Compound; Case; Method; Remark; Theoretical band gap of the undoped host [eV]
ZnO (P63mc) with V on 6.25% of the Zn sites (2.6×10²¹ cm⁻³); periodic array of neutral dopants, at the undoped r2SCAN lattice, no spin-orbit coupling; LAK on r2SCAN geometries; not checked against measurements; 1.464
ZnO:Ta (P6_3mc, N_Ta = 5.9×10²⁰ cm⁻³, substitutional on 1.39% of the Zn sublattice); periodic dopant array, charge state q = 0, cell fixed to the undoped r2SCAN lattice, local symmetry 3m, no SOC; TASK on r2SCAN geometries; not checked against measurements; 2.066
α-Ga2O3 (R-3c) with Nb on 3.12% of the Ga sites (1.3×10²¹ cm⁻³); periodic array of neutral dopants, at the undoped r2SCAN lattice, no spin-orbit coupling; TASK on r2SCAN geometries; not checked against measurements; 4.579
heavily arsenic-doped β-Ga2O3 (C2/m) with dopants occupying 4.17% of the gallium sites (1.6×10²¹ atoms/cm³); periodically repeated neutral dopants, site with 6 O neighbors and point symmetry m, r2SCAN lattice constants of the pristine host, no SOC; HSE06 on r2SCAN geometries; not checked against measurements; 4.149
MgZnO2 in space group Pmc2₁ doped to 1.3×10²¹ cm⁻³ with In on the Zn sublattice (6.25% of sites); chemically ordered alloy, periodic neutral impurities, r2SCAN lattice of the undoped host, spin-orbit coupling neglected; r²SCAN; not checked against measurements; 2.658